Computed values

RbNiH3 in P63/mmc | DFT (r2SCAN) | net magnetic moment μ 0.00 μ_B/atom
monoclinic Co2 Sc5 in C2/c, No. 15 | DFT (r2SCAN) | net magnetic moment μ 0.00 μ_B/atom
inverse trirutile Cr2WO6 in P42/mnm | DFT (r2SCAN) | net magnetic moment μ 0.00 μ_B/atom
cubic Mg2 Si1 in Fm-3m, No. 225 | LAK | net magnetic moment μ 0.00 μ_B/atom
hexagonal Ca1 Ni5 in P6/mmm, No. 191 | DFT (r2SCAN) | net magnetic moment μ 0.43 μ_B/atom
tetragonal H2 V1 in I4/mmm, No. 139 | DFT (r2SCAN) | net magnetic moment μ 0.00 μ_B/atom
cubic Mg3 N1 P1 in Pm-3m, No. 221 | DFT (r2SCAN) | net magnetic moment μ 0.00 μ_B/atom
monoclinic Fe5 O8 Si1 in P21/c, No. 14 | r2SCAN+U | net magnetic moment μ 0.00 μ_B/atom
tetragonal Fe29 In1 O40 in I-4, No. 82 | r2SCAN+U | net magnetic moment μ 0.67 μ_B/atom
monoclinic Ni2 O9 V4 in C2/c, No. 15 | r2SCAN+U+rVV10 | net magnetic moment μ 0.00 μ_B/atom
orthorhombic Al1 As1 Se1 Zn1 in Pmm2, No. 25 | DFT (r2SCAN) | net magnetic moment μ 0.00 μ_B/atom
CaPt4Ge2 in P42/mnm | DFT (r2SCAN) | net magnetic moment μ 0.00 μ_B/atom